DFT results

SiH4 adsorbed on bare GaP(110), coverage 0.80 per nm², intact by r²SCAN+rVV10 -> shortest H_ads–Ga_surf bond distance 2.05 Å, largest Si-H bond length change upon adsorption 0.031 Å